With MACE-MPA-0+D3(BJ) (machine-learned potential), we obtain for monoclinic ordered W0.5Mo0.5Te2 (space group #8) a formation energy of -0.18 eV/atom.